Computed values

Compound & Space group & Theory & Sr-projected mean phonon frequency [cm⁻¹] & Mn-projected mean phonon frequency [cm⁻¹] & As-projected mean phonon frequency [cm⁻¹] \\
\hline
SrMn2As2 & I4/mmm & DFT-r2SCAN & 85 & 175 & 149 \\